Calculated properties

LiFeS2 in I222 / hybrid DFT (HSE06) / calculated electronic band gap: 2.40 eV
Ta$_2$VS$_6$ in Cm / a test of r2SCAN+rVV10's magnetic order (no splitting calculated) / mean altermagnetic spin-splitting energy calculated with the HSE06 hybrid functional: 0.000 eV
TaCoGe in Pnma, compare: structure / PBEsol against the same structure / PBEsol total energy minus that of the lower structure in the attempt's report: 53 meV atom⁻¹
inverse spinel NiCo$_2$O$_4$ in Imma / DFT-PBE / E$_{form}$: -0.82 eV per atom
Gd$_2$NCl$_2$ in P$\bar{3}$m1 / r2SCAN+rVV10 / E$_{form}$: -2.25 eV per atom
K$_2$MnSnP in P$\bar{4}$2m / DFT (r2SCAN) / net magnetic moment μ: 0.00 μB/atom
CsCuS in Cmcm / hybrid DFT (HSE06) / calculated electronic band gap: 2.62 eV
BaH3BO4 in P63 / r2SCAN+rVV10 / modulus of rigidity: 22 GPa / tensile modulus: 59 GPa
BiSnBr2 in P-3m1 / hybrid DFT (HSE06) / calculated smallest direct band-gap energy E$_g$,dir: 0.36 eV
HgCdO2 in Cm / hybrid DFT (HSE06) / calculated smallest direct band-gap energy E$_g$,dir: 1.74 eV / calculated density: 9.12 g cm⁻³
NaTlCl$_2$ in R$\bar{3}$m / hybrid DFT (HSE06) / calculated electronic band gap: 3.82 eV
Mg(IO3)2 in P21 / PBE0 / V/N: 15.4 Å³/atom
K$_2$MgH$_4$ in I4/mmm / DFT (r2SCAN) / E$_{form}$: -0.35 eV per atom
HfMnP in P$\bar{6}$2m / DFT (r2SCAN) / calculated density: 10.13 g cm⁻³ / formation energy ΔE$_{cp}$ relative to the most competing phases: 39 meV atom⁻¹ / atomisation energy per atom: 5.33 eV per atom / density of states at the Fermi level: 0.43 per eV per atom
KPtAs in P2$_1$3 / r2SCAN+rVV10 / net magnetic moment μ: 0.00 μB/atom
CrThS$_3$ in P2$_1$/m / DFT (r2SCAN) / E$_{form}$: -1.73 eV per atom
TeS in P3121 / DFT-PBE / net magnetic moment μ: 0.00 μB/atom
ordered MoTe$_{1.4}$Se$_{0.6}$ in Cm / r2SCAN+rVV10 / V/N: 24.5 Å³/atom
Eu2MgAg in Amm2 / DFT-PBE / calculated density: 5.78 g cm⁻³ / formation energy ΔE$_{cp}$ relative to the most competing phases: 66 meV atom⁻¹ / atomisation energy per atom: 2.14 eV per atom / density of states at the Fermi level: 0.92 per eV per atom
Ba2CaC6O6N6 in R-3 / DFT (r2SCAN) / E$_{form}$: -1.38 eV per atom
Ti$_5$Ni$_4$ in P6$_3$/mcm / DFT (r2SCAN) / calculated density: 6.28 g cm⁻³ / formation energy ΔE$_{cp}$ relative to the most competing phases: 99 meV atom⁻¹ / atomisation energy per atom: 4.93 eV per atom / density of states at the Fermi level: 1.04 per eV per atom
Cs$_2$GeBr$_6$ in Fm$\bar{3}$m / DFT-PBE / V/N: 37.9 Å³/atom
Al$_2$WO$_6$ in P$\bar{3}$1m / DFT (r2SCAN) / E$_{form}$: -2.83 eV per atom
RbGeH3 in P21/m / DFT (r2SCAN) / V/N: 18.9 Å³/atom
CrNiRh in P2/m / DFT (r2SCAN) / E$_{form}$: -0.03 eV per atom
NaNbO$_3$ in Fd$\bar{3}$m / hybrid DFT (HSE06) / calculated electronic band gap: 4.12 eV [lab value: NaNbO3 (Pbcm): band gap 3.48 eV]
Ba$_2$PdPt$_2$B$_2$ in C2/m / DFT (r2SCAN) / net magnetic moment μ: 0.00 μB/atom
LiIn$_2$AlF$_6$ in Fm$\bar{3}$m / DFT (r2SCAN) / calculated density: 4.69 g cm⁻³ / formation energy ΔE$_{cp}$ relative to the most competing phases: 90 meV atom⁻¹ / atomisation energy per atom: 4.38 eV per atom
K$_2$PdCl$_6$ in P2$_1$/c / DFT-PBE / calculated density: 2.63 g cm⁻³ / formation energy ΔE$_{cp}$ relative to the most competing phases: -93 meV atom⁻¹ / atomisation energy per atom: 2.76 eV per atom
K2NbVF6 in I4/m / DFT-PBE / E$_{form}$: -2.44 eV per atom
MnZr$_2$Cl$_6$ in C2/m / r2SCAN+U / V/N: 23.6 Å³/atom
Li$_3$Ni$_2$GaGe$_2$ in R3m / derived from the RPA on formation and cohesion (on PBEsol's orbitals) / RPA formation energy per Li atom: -0.95 eV